Computed values

formula; space group; functional; cell volume per atom [Å3/atom]
Mg4Cd8Zn4OTe15; P1, No. 1; HSEsol; 30.4
CaSiTeO6; P312, No. 149; r2SCANh; 11.7